monoclinic HgPbBaO₂Br₂ [#8], neutral Pb vacancy (V_Pb), 28-atom cell / HSE06 / computed max. energy gap near E_F 2.470 eV / computed energy gap between occupied and unoccupied states 1.471 eV
Ta2VW3 [P4/mmm] / HSE12s / computed energy gap 0.0 eV
Ti2AgCu3 [P3m1], (11-20) surface, 4.0 Å film / MACE-MPA-0 (machine-learned potential) / surface energy 1.3 J/m2
trigonal Al₅ScN₆ [#157], neutral O in an interstitial position (Oᵢ), 36-atom cell / HSE06 / computed max. energy gap near E_F 4.611 eV / computed energy gap between occupied and unoccupied states 4.611 eV
3R-InAgO₂, substitutional Hf on the Ag site (Hf_Ag), 1 in 7 / r2SCAN (remark: doubtful: the run may have ended in a false, metastable or unconverged electronic or spin state) / net spin magnetic moment per cell 0.493 μ_B
tetragonal TaYGe(100) surface [#129], 10.0 Å film / PBEsol / computed energy gap 0.0 eV
Ti2HfMoC4 [C2/m] / PBEsol / mean density of states in a window of roughly ±0.2 eV centred on E_F 0.325 states/eV per atom / G_VRH 202.4 GPa / polycrystalline Young's modulus (Hill) 490.6 GPa / Poisson's ratio ν_H in the Hill approximation 0.212 / polycrystalline longitudinal sound velocity 8.176 km/s / speed of sound (shear waves, polycrystal) 4.942 km/s
tetragonal Nb₃Sr₄O₁₀ [#139] / PBEsol / mean density of states in a window of roughly ±0.4 eV centred on E_F 0.250 states/eV per atom
monoclinic Pt₂CoRh₆(100) surface [#12], 21.6 Å film / PBEsol / surface energy 2.9 J/m2
tetragonal Ag₃Te(100) surface [#139], 10.7 Å film / PBEsol / computed energy gap 0.0 eV
rhombohedral BiBa₃O [#166], substitutional Si on the Bi site (Si_Bi), 1 in 7 / PBEsol / substitution energy 1.5 eV
hexagonal Na₃Sr₃Sb₂Bi [#189] / HSE06 / electron effective mass 0.11 mₑ
orthorhombic GaCsH₄(100) surface [#62], 14.8 Å film / PBEsol / ionization potential (IP) 6.0 eV
Cu4Al [P21/m], (100) surface, 8.4 Å film / PBEsol / surface energy 1.8 J/m2
monoclinic In₂AuBa₈ [#12] / PBEsol / Debye temperature Θ_D from the average sound velocity 125.6 K
tetragonal Al₃Sc₅ [#139] / PET-OMat-S (machine-learned potential) / elastic modulus C44 62.52 GPa / Poisson's ratio ν_H in the Hill approximation 0.253 / polycrystalline longitudinal sound velocity 6.138 km/s / speed of sound (shear waves, polycrystal) 3.530 km/s / Debye temperature Θ_D from the average sound velocity 425.2 K